Computed values

Within HSE06, C substituting for N complexed with Be substituting for B in h-BN [No. 194] (defect charge 0, spin quantum number S = 1, quasi-C2v symmetry, lattice fixed at experiment) (remark: the ground state is unsure) is found to have a net spin on all the B atoms of 0.15 electrons, a net spin on all the Be atoms of 0.18 electrons, a net spin on all the C atoms of 1.26 electrons and a net spin on all the N atoms of 0.41 electrons.